{"compound": "cubic Y₂Mn₂Se₇", "space_group": "Fd3̄m", "method": "LDA", "remark": "not the ground state", "average DOS within approximately ±0.4 eV of the Fermi level [states/eV per atom]": 0.312, "near-EF spin polarization [%]": 28.23, "largest atomic spin magnetic moment [Bohr magnetons]": 3.452}
{"compound": "cubic Ag₄In₇Sn", "space_group": "P4̄3m", "method": "LDA", "average DOS within approximately ±0.4 eV of the Fermi level [states/eV per atom]": 0.350}
{"compound": "hexagonal Pd₈SiGe₃", "space_group": "P6̄m2", "method": "PBE", "average DOS within approximately ±0.4 eV of the Fermi level [states/eV per atom]": 0.479}
{"compound": "ZrTaSi4", "space_group": "P2", "method": "PBEsol", "average DOS within approximately ±0.4 eV of the Fermi level [states/eV per atom]": 0.253}
{"compound": "monoclinic HfZrN₂", "space_group": "C2/m", "system": "uniaxially strained by +2% along [100]", "method": "optB88-vdW", "average DOS within approximately ±0.4 eV of the Fermi level [states/eV per atom]": 0.317}
{"compound": "orthorhombic TaRuSi", "space_group": "Ima2", "method": "PBEsol", "average DOS within approximately ±0.4 eV of the Fermi level [states/eV per atom]": 0.683}
{"compound": "monoclinic TaNb₃O₈", "space_group": "C2/m", "method": "PBE", "average DOS within approximately ±0.4 eV of the Fermi level [states/eV per atom]": 0.454}
{"compound": "Mg2Cu", "space_group": "P6222", "system": "+2% uniaxial strain along [1-100], other dimensions held", "method": "PBEsol", "average DOS within approximately ±0.4 eV of the Fermi level [states/eV per atom]": 0.332, "strain energy [meV/atom]": 1.794, "applied uniaxial stress (σ > 0 for tension) [GPa]": 1.799}